Calculated properties

formula  case  theory  remark  energy relative to the wurtzite phase [meV per formula unit]
Al0.75Sc0.25N, layered hexagonal, buckling suppressed by constraint, Y dopant on 8.33% of cation sites  zero stress, one Al32Sc12Y4N48 special quasirandom structure (SQS)  r2SCAN+rVV10  not checked against measurements  123.3
zinc blende Ga0.75Sc0.25N with Y on 12.5% of the cation sites  stress-free, one quasi-random Ga30Sc12Y6N48 cell  HSE06 on r2SCAN+rVV10 geometries  not checked against measurements  81.6
rock salt GaN with Li on 4.17% of the cation sites and Zr on 8.33% of the cation sites  stress-free, one quasi-random Ga42Zr4Li2N48 cell  DFT-LDA  the same calculation in r2SCAN+rVV10 missed its lab check  644.9
rocksalt-structured AlN with 16.7% of its cation sites taken by Zn and 16.7% by Zr  zero stress, one Al32Zn8Zr8N48 special quasirandom structure (SQS)  r²SCAN  the same calculation in r2SCAN+rVV10 missed its lab check  310.1
Dy-substituted GaN in the rocksalt structure (Dy cation-site fraction 25%)  zero stress, one Ga36Dy12N48 special quasirandom structure (SQS)  DFT-LDA  the same calculation in r2SCAN+rVV10 missed its lab check  511.1
sphalerite-type GaN with Nd occupying 16.7% of the cation sublattice  zero stress, one Ga40Nd8N48 special quasirandom structure (SQS)  HSE06 on r2SCAN+rVV10 geometries  not checked against measurements  49.5
rocksalt-structured GaN with 4.17% of its cation sites taken by Ca and 4.17% by Zr  zero stress, one Ga44Ca2Zr2N48 special quasirandom structure (SQS)  GGA-PBEsol  the same calculation in r2SCAN+rVV10 missed its lab check  701.8
Al0.75Sc0.25N, layered hexagonal, buckling suppressed by constraint, La dopant on 12.5% of cation sites  zero stress, one Al30Sc12La6N48 special quasirandom structure (SQS)  r2SCAN+rVV10  not checked against measurements  162.7
sphalerite-type Al0.75Sc0.25N with Ga occupying 33.3% of the cation sublattice  zero stress, one Al20Ga16Sc12N48 special quasirandom structure (SQS)  r2SCAN+rVV10  not checked against measurements  77.6
zinc blende AlN with Ca on 16.7% of the cation sites and Si on 16.7% of the cation sites  stress-free, one quasi-random Al32Ca8Si8N48 cell  r2SCAN+rVV10  not checked against measurements  64.3
zinc blende Al0.67Sc0.33N with La on 8.33% of the cation sites  stress-free, one quasi-random Al28Sc16La4N48 cell  r2SCAN+rVV10  not checked against measurements  120.6
rocksalt-structured GaN with 12.5% of its cation sites taken by Zn and 12.5% by Ti  zero stress, one Ga36Zn6Ti6N48 special quasirandom structure (SQS)  DFT-LDA  the same calculation in r2SCAN+rVV10 missed its lab check  617.3
cubic zinc-blende ZnO with 8.33% of the cations substituted by Li and 8.33% by In  zero stress, one Zn40Li4In4O48 special quasirandom structure (SQS)  r²SCAN  not checked against measurements  10.6
layered hexagonal (held flat) GaN with Zn on 8.33% of the cation sites and O on 8.33% of the anion sites  stress-free, one quasi-random Ga44Zn4N44O4 cell  GGA-PBEsol  not checked against measurements  422.1
cubic zinc-blende AlN with 6.25% of the cations substituted by Zn and 2.08% by W  zero stress, one Al44Zn3WN48 special quasirandom structure (SQS)  GGA-PBEsol  not checked against measurements  25.9
sphalerite-type AlN with In occupying 8.33% of the cation sublattice  zero stress, one Al44In4N48 special quasirandom structure (SQS)  r2SCAN+rVV10  not checked against measurements  40.2
cubic zinc-blende AlN with 25% of the cations substituted by Ca and 12.5% by Ta  zero stress, one Al30Ca12Ta6N48 special quasirandom structure (SQS)  DFT-LDA  not checked against measurements  58.2
cubic zinc-blende AlN with 16.7% of the cations substituted by Zn and 8.33% by V  zero stress, one Al36Zn8V4N48 special quasirandom structure (SQS)  GGA-PBEsol  not checked against measurements; a structure has almost no gap, so the k-mesh may be too coarse  70.3
sphalerite-type AlN with In occupying 16.7% of the cation sublattice  zero stress, one Al40In8N48 special quasirandom structure (SQS)  r²SCAN  not checked against measurements  -12.6
ZnO, layered hexagonal, buckling suppressed by constraint, Sr dopant on 8.33% of cation sites  zero stress, one Zn44Sr4O48 special quasirandom structure (SQS)  DFT-LDA  not checked against measurements  128.7
sphalerite-type Al0.67Sc0.33N with 4.17% Mg occupancy of the cation sites and 4.17% O occupancy of the anion sites  zero stress, one Al30Sc16Mg2N46O2 special quasirandom structure (SQS)  DFT-LDA  not checked against measurements  113.7
AlN, layered hexagonal, buckling suppressed by constraint, In dopant on 33.3% of cation sites  zero stress, one Al32In16N48 special quasirandom structure (SQS)  r2SCAN+rVV10  not checked against measurements  346.7
layered hexagonal (held flat) GaN with Sc on 8.33% of the cation sites  stress-free, one quasi-random Ga44Sc4N48 cell  HSE06 on r2SCAN+rVV10 geometries  not checked against measurements  413.8
sphalerite-type Ga0.75Sc0.25N with La occupying 2.08% of the cation sublattice  zero stress, one Ga35Sc12LaN48 special quasirandom structure (SQS)  r²SCAN  not checked against measurements  59.5